Crystal & Symmetry & Case & Functional & Remark & Result \\
\hline
monoclinic ordered Ga$_{0.75}$Al$_{0.25}$As & No. 8 & uniaxially strained by +4.5% along [001] & DFT (PBEsol) & doubtful & energy relative to the unstrained cell 12.80 meV/atom \\
SmS & Fm-3m & - & r²SCAN+rVV10 & - & density of states within about 0.2 eV of the Fermi level 1.050 states/eV per atom; mean Fermi velocity 1.645 10⁵ m/s; spin polarisation near the Fermi level 82.69 %; largest spin moment on one atom 5.388 μB \\
orthorhombic ordered Ge$_{0.5}$Si$_{0.5}$O$_2$ & No. 65 & uniaxially strained by +0.8% along [100] & DFT (PBEsol) & - & lowest optical phonon at the zone centre (negative if imaginary) 184.0 cm⁻¹; mean electronic relative permittivity 3.893 \\
trigonal BaGeCO & No. 156 & - & r²SCAN+rVV10 & - & density of states within about 0.2 eV of the Fermi level 0.861 states/eV per atom; mean Fermi velocity 2.386 10⁵ m/s \\
CaF2-type NiSi$_2$ & - & - & DFT (r2SCAN) & - & density of states within about 0.2 eV of the Fermi level 0.272 states/eV per atom; mean Fermi velocity 7.212 10⁵ m/s \\
orthorhombic MgZn$_2$O$_3$ & No. 36 & +1% isotropic strain within the (010) plane & rigid-ion Morse (force field) & - & volume 11.9 Å³/atom \\
AlB3N4 & R3m & at 3 GPa & LAK & - & hole mass (harmonic mean over directions) 0.876 m_e \\
NaVS2 & C2/m & +1.5% biaxial strain in the (001) plane & DFT (r2SCAN) & - & magnetic moment 0.00 μB/atom \\